At the DFT (r2SCAN) level, HgZn4Te4S in I-4, no. 82 shows a volume per atom of 27.6 Å3/atom.
At the HSEsol level, AlCu in P6/mmm (+2.4% uniaxial strain along [1-100]) (remark: doubtful) shows an E_strained − E_unstrained of 2.357 meV atom⁻¹.
According to SevenNet-0 (machine-learned potential), Ni3CuPt2 in C2/m has a volume per atom of 12.8 Å3/atom.
According to DFT-LDA, CdZn2Se2Te in Cmc21 has a hole effective mass (harmonic mean over directions) of 0.171 m_e.
According to DFT (PBEsol), Zr6AgIn in Pm-3, no. 200 has a volume per atom of 21.0 Å3/atom.
According to mBJ, SrSnS2 in Cm, no. 8 has a CBM effective mass of 0.24 m_e.
According to SCAN, ScCuAg in I4mm, no. 107 has a near-Fermi-level density of states (DOS, window half-width ≈ 0.2 eV) of 0.346 states/eV per atom and an average Fermi velocity of 5.546 10⁵ m/s.
At the PET-MAD-S 1.6 (machine-learned potential) level, ordered Ti0.5Zr0.5Si in C2/m, no. 12 shows a bulk modulus of 114 GPa.